With SevenNet-0 (machine-learned potential), we obtain for Zr2NbO6 (P-3m1) a lowest optical phonon at the zone centre (negative if imaginary) of 102.1 cm⁻¹.
Calculations on Cd3Hg2Te5 (R3m) (-2% biaxial strain in the (100) plane) with PBE yield an energy relative to the unstrained cell of 5.781 meV/atom and a mean in-plane stress, positive in tension of -1.230 GPa.
With PBEsol, we obtain for Fe7Co (Im-3m) (-1.2% biaxial strain in the (001) plane) a net moment of 2.21 μB per atom.
With PBE, we obtain for CdCoO2 (No. 26) (antiferromagnetic order between adjacent (001) planes) a calculated band gap of 0.00 eV.
With PBEsol, we obtain for Y3AlO6 (No. 146) ((0001) biaxial strain, ε = +1.6%) an energy relative to the unstrained cell of 6.470 meV/atom and a mean in-plane stress, positive in tension of 5.317 GPa.
With rev-vdW-DF2, we obtain for Hf5S6Se4 (Cm) (-2% biaxial strain in the (001) plane) a hole mass (harmonic mean over directions) of 0.273 m_e.
Calculations on Fe5Co2Ni3 (No. 10) (+2% strain along [010], no Poisson relaxation) with PBE yield a density of states within about 0.2 eV of the Fermi level of 0.938 states/eV per atom, a spin polarisation near the Fermi level of -50.54 % and a largest spin moment on one atom of 2.605 μB.
With LDA, we obtain for MnCl2 (No. 12) ([100]–[010] shear strain: +0.75%) a calculated band gap of 1.64 eV.